Calculated properties

Q: What does RPBE give for one cobalt adatom on a 1×1 commensurate niobium overlayer two atomic layers thick on Mo(110) (remark: not checked against measurements; functionals disagree on its spin; the added element's arrangement is assumed)?
A: The hopping diffusion barrier in the easiest direction is 0.345 eV.